DFT results

formula	symmetry	method	remark	ΔE_mix vs. R3m CsScS2 and R3m RbScS2 [meV per atom]
ordered Cs0.5Rb0.5ScS2	Pm	HISS	doubtful: it includes the strain energy of another functional's geometry	5.181